monoclinic HfO2 [P21/c], Si on Hf's site next to Si on Hf's site, charge +1, spin 1/2, about C1 symmetry, nucleus: O with 3 Hf at 2.07 to 2.17 Å and 1 O at 2.13 Å, 2.13 Å from the atom with the most spin / HSE06 / principal component of A(¹⁷O) with the smallest absolute value -2.16 MHz / ¹⁷O HFC principal value Aii (second largest in magnitude) -2.69 MHz / largest-magnitude principal value of the ¹⁷O hyperfine tensor -221 MHz / core contribution to the ¹⁷O Fermi contact term 62.4 MHz